First-principles data

RPBE gives Co segregated at the Σ5 (310)[001] symmetric tilt grain boundary in fcc Rh (solute concentration at the boundary of 1 atom/0.91 nm²) (remark: the same calculation in r2SCAN missed its lab check) a min E_seg vs. substitutional solute in bulk Rh (E_seg < 0: segregation favored) of -0.13 eV.
ωB97M-V//ωB97X-D3(BJ) predicts that gaseous SnMe3(SMe) (name: (methanethiolato)trimethyltin) has an energy change of the cation on relaxation from the neutral geometry of -0.32 eV.
rev-vdW-DF2//r2SCAN+rVV10 gives Zr(NMe2)4 adsorbed on hydroxylated monoclinic HfO2(-111), with 2.3 terminal OH and 2.3 bridging OH per nm² (coverage 0.76 per nm², intact) (remark: not checked against measurements; at best metastable, as a reacted form is lower in r2SCAN+rVV10) an Ead (negative values indicate attraction to the surface) of -2.51 eV.
transition-state theory on optB88-vdW//r2SCAN+rVV10 gives the reaction N-H* + Ru(tmm)(CO)3 → N-Ru(CO)3(tmm·H)* (Ru(tmm)(CO)3 = tricarbonyl(trimethylenemethane)ruthenium) at a full inhibitor layer of benzotriazole (bound by benzotriazole + NH2* → C6H4N3* + NH3; 3.4 per nm²) on non-crystalline Si₃N₄ with 4.3 surface NH₂ and 4.3 surface NH per square nanometer (supercell area 1.16 nm², p_gas = 10 Pa) (remark: not checked against measurements; a higher saddle may lie on the way; from a constrained structure, not a true saddle; its edge-sharing tetrahedra may be unusually reactive; one patch of a glass that a learned potential made; the product can fall back, so it assumes a further step that takes 1 s; the slab has a lower form; the true top may be higher; with estimated vibrations) a log10 of the net turnover frequency in s⁻¹ at 150 °C, neglecting competing reactions of -31.7, a log10 of the net turnover frequency in s⁻¹ at 250 °C, neglecting competing reactions of -28.3 and a log10 of the net turnover frequency in s⁻¹ at 350 °C, neglecting competing reactions of -25.9.
ωB97M-V/SMD//B3LYP-D4 gives the aqueous cleavage of the Si-C bond of Si(OH)2F-CH3 (a cluster model of a low-k organosilicate) by F⁻ (3 further explicit waters, etchant at 1 mol/L, associative path) (remark: this method missed its lab check) a contribution of the gas-phase electronic energy to Δ‡G at T = 25 °C of 29.5 kJ/mol, an implicit solvation contribution to the free energy barrier at 25 °C of 75.5 kJ/mol, a vibrational zero-point term in the activation Gibbs energy at T = 25 °C of 5.0 kJ/mol, a thermal enthalpy part of the Gibbs energy barrier at 25 °C of -7.2 kJ/mol and an entropic contribution (−TΔS‡) to the Gibbs free energy of activation at 25 °C of 69.7 kJ/mol.
DFT-r2SCAN gives tetragonal (P42/nmc) HfO₂:La with La at a cation-site fraction of 6.25% and compensating V_O at an O-site fraction of 1.56% (unstressed, disorder represented by a single Hf₃₀La₂O₆₃ quasirandom cell) (remark: not checked against measurements; the tetragonal cell is distorted, and is tetragonal only on average) a tr(ε∞)/3 of 4.69.
DFT-HSE06 predicts that an O vacancy near the interface of SiO₂ on a Si₀.₅Ge₀.₅(001) layer strained to the Si lattice (depth 4.5 Å in a-SiO₂ from interface 2, 2-fold Si-coordinated site, EF = EV(Si₀.₅Ge₀.₅), O₂ molecule as reference) (remark: one site in one model; not checked against measurements) has an E^f (q = +1) of 8.15 eV and an E^f (q = 0) of 5.75 eV.
r2SCAN-D4//ωB97X-D3(BJ) gives gaseous InCl2(PH3) (name: dichloro(phosphine)indium) (remark: not checked against measurements) a vertical ionization energy of 8.10 eV, an ionization energy (adiabatic) of 7.09 eV, a VEA of 1.99 eV, an adiabatic EA of 2.87 eV and an anion VDE of 3.49 eV.